First-principles data

transition-state theory with Eckart tunneling on ωB97M-V//ωB97X-D3(BJ) predicts that the gas-phase reaction Hf(CH3)2Cp2 + Si(NH2)4 → Hf(NHSi(NH2)3)(CH3)2Cp + CpH (second reactant: a molecular model of an amino group; surface modeled: silicon nitride) (remark: not checked against measurements; another of the model's groups binds in the highest saddle, which may lie too low) has a high-pressure-limit log₁₀(reaction efficiency per collision) at 100 °C of -19.8, a high-pressure-limit log₁₀(reaction efficiency per collision) at 200 °C of -17.2, a high-pressure-limit log₁₀(reaction efficiency per collision) at 300 °C of -15.5 and a high-pressure-limit log₁₀(reaction efficiency per collision) at 400 °C of -14.2. r2SCAN+rVV10 gives HNMe2 adsorbed on hydroxylated rutile SnO2(110), with 4.7 terminal OH and 4.7 bridging OH per nm² (non-dissociative adsorption, θ = 0.78 nm⁻²) a shortest H-bond distance r(H···N), surface O-H donor of 1.61 angstrom.